formula  space group  system  theory  remark  result
the reaction RhCl(CO)2* → RhCl(CO)* + CO* on Si-terminated MnP-type RhSi(011) (axes b < a < c) precovered with 7.6 Cl per nm²  -  1.58 nm² cell  harmonic transition-state theory on r2SCAN+rVV10//rev-vdW-DF2  the same calculation in rev-vdW-DF2 missed its lab check on clean surfaces' barriers; the layer rearranges into a higher form than its reference, and a lower one may exist; an adsorbed state may be short-lived; may be too fast, as any rise to the separated fragments isn't counted  log10 of the rate constant of the forward reaction in s⁻¹ at 200 °C 6.2; log10 of the rate constant of the forward reaction in s⁻¹ at 300 °C 7.4; log10 of the rate constant of the forward reaction in s⁻¹ at 400 °C 8.3
amorphous oxide of In and Ga in the atomic ratio 1:5  -  O atom (bonded to 2 In and 1 Ga; 3.44 Å from the defect) at an O vacancy holding one H (charge -1; as H on metal; the missing O was bonded to 1 In and 2 Ga; nearest metals Ga at 1.7 Å, In at 1.8 Å, Ga at 2.2 Å, Ga at 3.2 Å and Ga at 3.3 Å)  DFT (r2SCAN)  such values missed their lab check; a learned potential made the glass; metals trap two of the electrons, and in HSE06 such forms are almost never as stable as charge +1; the sign means little, as η is near 1  ¹⁷O quadrupole coupling constant (C_Q) 4.04 MHz; EFG tensor asymmetry 0.92
clean, symmetrically dimerized (2×1) diamond(100) surface  -  C atom (in CH3; bonded to 3 H, and to C of the surface) of reacted AlMe2Cl (split into CH2AlCl (on C), CH3 (on C) and H (on C)), coverage 0.99 per nm²  PBEsol ΔSCF on r2SCAN+rVV10 geometries  its lab check passed, but had no case like this; other products may be lower  EB(C 1s) (adsorbate-free surface E_vac = 0, calibrated to one experimental line) 290.34 eV; XPS chemical shift of C 1s from the substrate component -0.72 eV
Si-terminated bare CoSi2(111) surface (outermost trilayer Si-Co-Si)  -  surface Co atom (bonded to 7 Si, and to P of the adsorbate; 2.0 Å below the adsorbate-free surface's top heavy atom) beside reacted PCl3 (split into P (on Co and Si), 2 × Cl (on Si) and Cl (on Co and Si)), coverage 0.91 per nm²  r2SCAN ΔSCF on r2SCAN+rVV10 geometries  its lab check passed, but had no case like this; its calibration, in a metal, may not carry over; other products may be lower  Co 2p3/2 core-level binding energy relative to EF (calibrated against one experimental peak) 778.50 eV
ZnSe (F-43m) with Br on 1.56% of the Se sites (3.4×10²⁰ cm⁻³)  -  periodic array of neutral dopants, at the undoped r2SCAN lattice, no spin-orbit coupling  LAK on r2SCAN geometries  not checked against measurements  v_doped/v_undoped (band velocity at the Fermi surface, supercell folding corrected) 0.99; spectral weight of the unfolded band at the Fermi surface 97 %; Br character of the band at the Fermi surface 1.3 %; projected weight of the undoped band on the atom to be replaced, at the Fermi surface 0.9 %
α-cristobalite SiO2(101) slab bearing 4.9 single silanols (≡Si-OH) per square nanometer of surface  -  band of the Si-O stretch of OH bonded to Si (the 3rd highest in wavenumber of 3 such; one mode per cell) at the reacting site after the step O-H* + Si(nPr)(OMe)3 → O-Si(OMe)3* + C3H8, 1.6 nm² cell  DFT (PBEsol)  not checked against measurements; the product may have lower forms; rough, from few k-points  absolute IR intensity A per cell (E ∥ surface, both directions summed) 190 km/mol
P on Si's site with added H near the interface of HfO2/SiO2 on Si(001)  -  3.1 Å into the Si from interface 1, the upper (001) face of Si against SiO2  DFT (r2SCAN)  one site in one model; the passivant doesn't stay bonded at the defect; not checked against measurements  energy change on passivation, with atoms exchanged with H2 molecules and the Fermi level at the centre of the silicon band gap (negative if energy is released) 0.83 eV
amorphous InGaZnO4 with a low mass density of 5.24 g cm⁻³  -  O atom (bonded to 1 In and 2 Zn; 3.86 Å from the defect) at an O vacancy with one H 2.3 Å away (charge +1; as H on metal; the missing O was bonded to 1 In, 1 Ga and 1 Zn; the metals nearest to the vacant site are In at 2.1 Å, Zn at 2.4 Å, Ga at 3.3 Å, In at 3.5 Å and Zn at 3.7 Å)  LAK on r2SCAN geometries  such values missed their lab check; a learned potential made the glass; includes a lasting rearrangement of the glass  ¹⁷O quadrupole coupling constant (C_Q) 2.35 MHz
F–Si(100)(2×1) with one Si–F bond per dimer atom  -  Si atom (in C6H16NSi; bonded to 2 H and N, and to F of the surface) of reacted SiH3(NiPr2) (split into C6H16FNSi (with F from the slab, with no bond to the surface) and H (on Si)), coverage 0.85 per nm²  HSE06 ΔSCF on r2SCAN+rVV10 geometries  its lab check passed, but had no case like this; other products may be lower  EB(Si 2p3/2) (adsorbate-free surface E_vac = 0, calibrated to one experimental line) 107.18 eV; XPS chemical shift of Si 2p3/2 from the substrate component 1.46 eV
SiGe (F-43m) with Be on 6.25% of the Ge sites (1.5×10²¹ cm⁻³)  -  ordered alloy, periodic array of neutral dopants, at the undoped r2SCAN lattice, no spin-orbit coupling  TASK on r2SCAN geometries  not checked against measurements  energy of the L-point electron valley measured from the conduction-band edge, without doping 0.541 eV; Δ(EL − Ec) of the L conduction valley on doping 0.051 eV
gas-phase abstraction Rh(EtCp)(chd) + CH3 → Rh(cyclo[C(CH2CH2)CHCHCHCH])(chd) + CH4  -  chd: 1,3-cyclohexadiene  PBE0-D3(BJ)//ωB97X-D3(BJ)  the same calculation in ωB97M-V missed its lab check on activation energies  enthalpy of the doublet transition state relative to the separated reactants at 298 K 39.9 kJ/mol
clean Ta(110)  -  N atom (bonded to 2 C and Si, and to Ta of the surface; one of 2 alike) of intact adsorbed SiMe2(NMe2)2, coverage 0.81 per nm²  r2SCAN+rVV10  at best metastable, as a reacted form is lower  interatomic distance between bonded N and C atoms 1.50 Å; interatomic distance between bonded N and Si atoms 1.81 Å; adsorbate–substrate bond distance d(N–Ta) 2.38 Å; height above the topmost non-hydrogen atom of the adsorbate-free surface 2.7 Å
monoclinic gallia  -  pair made of a N atom occupying an O lattice site and a Zn atom occupying a Ga lattice site, in its lowest form at each charge  hybrid DFT (HSE06)  the pair may not be bound; the supercell may bias an open shell's anisotropy; not checked against measurements  dE_f/dε_∥ ((001) biaxial strain, tension positive, charge state -1, EF = E_VBM) -133 meV/%; strain coefficient of the formation energy for uniaxial stress along [100], tension positive, charge state q = -1, EF = VBM -28 meV/%
a 3-atom Mg cluster on θ-TaN(0001), with a full layer of NH in the places of the next N  -  lowest form found, unreacted with the surface  r2SCAN+rVV10  this method missed its lab check; rests on an intact structure that is metastable against reacting with the surface; the program warned about an electronic state; the slab's magnetism may be an artefact; an idealized termination  −E_form per atom of the adsorbed cluster, relative to isolated adatoms (positive = stable) -0.16 eV; single-atom removal energy, referenced to an isolated adatom on the surface -0.37 eV; energy per atom relative to the bulk metal -0.03 eV; energy released per atom on forming the adsorbed cluster from free gas-phase atoms (positive if exothermic) 1.84 eV
Ge(100)-(2×1), with one H on each dimer atom, after replacing 3.1 H per nm² by Cl  -  1.28 nm² cell  r2SCAN+rVV10  this method missed its lab check on level shifts  valence band maximum of the slab's upper half relative to vacuum -5.94 eV; conduction band edge of the slab's upper half on the absolute (vacuum) scale -4.54 eV
amorphous oxide of In and Zn in the atomic ratio 1:5  -  O atom (bonded to 1 In and 3 Zn; 2.81 Å from the defect) at an O vacancy (charge 0; the missing O was bonded to 2 In and 2 Zn; nearest metals In at 1.5 Å, Zn at 2.0 Å, In at 2.5 Å, Zn at 2.5 Å and Zn at 3.3 Å)  DFT (r2SCAN)  such values missed their lab check; a learned potential made the glass; includes a lasting rearrangement of the glass  ¹⁷O quadrupole coupling constant (C_Q) 3.83 MHz; EFG tensor asymmetry 0.29
γ-InSe (R3m) with P on 2% of the Se sites (3.4×10²⁰ cm⁻³)  -  bulk layered crystal, periodic array of neutral dopants, site beside 3 In (in its layer's lower half, along z), at the undoped r2SCAN+rVV10 lattice, site symmetry 3m, no spin-orbit coupling  LAK on r2SCAN+rVV10 geometries  not checked against measurements; another form is close in energy, and other methods may prefer it  p/NA 1
layered hexagonal GaN co-doped with 6.25 cat% Mg and 2.08 cat% Mo, held flat  -  stress-free, one quasi-random Ga44Mg3MoN48 cell  r2SCAN+rVV10  not checked against measurements  energy relative to the wurtzite phase 411.8 meV per formula unit
orthorhombic MoN (molybdenum mononitride)  Pnma  V in solid solution, rich limits set by the pure elements or spontaneous vacancies, ignoring other compounds  DFT (r2SCAN)  this method missed its lab check; the perfect host can distort, which makes this less sure; this route is in doubt  Mo-rich equilibrium activation enthalpy of diffusion via V_Mo, with its most stable site as the zero of energy 3.38 eV; equilibrium activation energy for diffusion by the Mo vacancy mechanism, relative to its most stable site (N-rich limit) 2.36 eV
HfSSe on SnS2 with the S plane at the interface (S-Hf-Se upward), AbC AbC stacking  -  sites lettered from the bottom, anions in capitals, strained to a common lattice  r2SCAN+rVV10  not checked against measurements  computed VBM–CBM gap 0.87 eV
the gas-phase dissociative electron attachment e⁻ + SeH(OSiMe3) → Se(OSiMe3)⁻ + H  -  -  CCSD(T)//ωB97X-D3(BJ)  not checked against measurements  thermochemical threshold at 0 K 0.89 eV
gas-phase protolysis Ru(Me-amd)2(CO)2 + HCOOH → Ru(Me-amd)(HCOO)(CO)2 + HMe-amd  -  HMe-amd: N,N'-dimethylacetamidine, Me-amd: N,N'-dimethylacetamidinate  r2SCAN-D4//ωB97X-D3(BJ)  the same calculation in ωB97M-V missed its lab check on activation energies; the saddle lies below the separated products  enthalpy of activation at 298 K (singlet pathway, from separated reactants) -1.5 kJ/mol
Al(N(CH3)2)(iPr-amd) adsorbed on Al-terminated Ni2Al3(10-11)  -  iPr-amd: N,N'-diisopropylacetamidinate  optB88-vdW//rev-vdW-DF2  the same calculation in rev-vdW-DF2 missed its lab check  ΔE_form (ref. Al(s), CH4(g), NH3(g), H2(g)) 4.69 eV
the second transition state in the aqueous cleavage of the Ga-O bond of GaF2(H2O)-OGa(OH)2(H2O) (a cluster model of Ga2O3) by H2O2 (keeping its O-O bond)  -  3 further explicit waters, etchant at 1 mol/L, a path on which the metal first binds the new group; at this point: Ga-O breaks  B3LYP-D4/C-PCM  -  imaginary frequency magnitude 78 cm-1
hexagonal NbSi2 (niobium disilicide)  P6_222  vacancy-assisted Ge migration, on Si's site, paired with a vacancy of Si  PBEsol on r2SCAN geometries  not checked against measurements; activation energies built on it missed their lab check  in-plane migration barrier, (001) plane 0.84 eV; upper bound on the 3D migration barrier 0.89 eV; highest saddle-point energy for solute jumps, relative to the most stable solute–vacancy pair 0.52 eV
adsorbate-free TiN(100)  -  band of the rock of CH3 bonded to Si (mixed with the antisymmetric Si-C stretch of CH3 bonded to Si; the 2nd highest in wavenumber of 3 such; one mode per cell) at the reacting site after the step SiMe3Cl → SiMe3* + Cl*, 1.2 nm² cell  r2SCAN+rVV10  not checked against measurements; the product may have lower forms  out-of-plane IR intensity per cell 2.7 km/mol
orthorhombic IrSi (iridium monosilicide)  Pnma  Be atom occupying a Si lattice site  optB86b-vdW on r2SCAN geometries  not checked against measurements  heat of solution of beryllium (references: bulk Be and bulk Si) 1.14 eV
Dy2O3  Ia-3  interstitial Pt  G0W0@r2SCAN + r2SCAN relaxation energies  a lower state may be missing; spin-orbit coupling matters here, and is left out; less sure for a partly filled d or f shell; the host's gap may be too narrow; not converged with the cell's size; not checked against measurements  trap level Et − Ev (0/+2) 2.40 eV; trap level Et − Ev (-2/0) 4.00 eV
amorphous oxide of In and Ga in the atomic ratio 1:2  -  In atom (bonded to 6 O; 3.91 Å from the defect) at an O vacancy holding one H (charge +1; as H on metal; the missing O was bonded to 2 In and 1 Ga; nearest metals Ga at 1.9 Å, In at 2.7 Å, Ga at 3.0 Å, Ga at 3.2 Å and In at 3.2 Å)  LAK on r2SCAN geometries  such values missed their lab check, which had only other elements; a learned potential made the glass  C_Q(¹¹⁵In) -180 MHz
gaseous IrI(CO)2  -  name: dicarbonyliodoiridium  binary-encounter-Bethe (BEB) theory on G0W0 levels//ωB97X-D3(BJ)  not checked against measurements  total EI cross section (70 eV) 17.2 Å²; total EI cross section (100 eV) 16.7 Å²; total EI cross section (200 eV) 13.4 Å²; total EI cross section (500 eV) 7.94 Å²; total EI cross section (1000 eV) 4.84 Å²
N on Si's site with added H near the interface of SiO2 on Si(001) (model 3)  -  0.8 Å into the amorphous SiO2 from interface 1  DFT (r2SCAN)  one site in one model; one charge is only metastable; the passivant doesn't stay bonded at the defect; its depth differs with its charge; the same calculation in HSE06 missed its lab check  Fermi energy relative to the Si VBM at which charge states +2 and 0 are equally stable -0.86 eV; Fermi energy relative to the Si VBM at which charge states +1 and 0 are equally stable -1.74 eV
Si0.5Ge0.5(100)-(2×1), with one Cl on each dimer atom  -  etch step (*Si)SiCl3 + *Ge-Cl → *Si-*Ge + SiCl4(g), where the two that stay were already bonded before the step (SiCl4 leaving, with a neighbour's Cl; once the site has reacted with 2 Cl2), at the Si that starts bonded to Cl at 2.05, Cl at 2.05, Cl at 2.06 and Si at 2.46 Å, whose 2.46 Å bond breaks, 1.22 nm² cell  HSE06-D3(BJ)//r2SCAN+rVV10  r2SCAN+rVV10 missed its lab check on desorption; includes the strain of a crowded layer; may include the relief of strain in an etched pit; one random arrangement of the alloy  net energy change of the reaction ending in isolated products -0.71 eV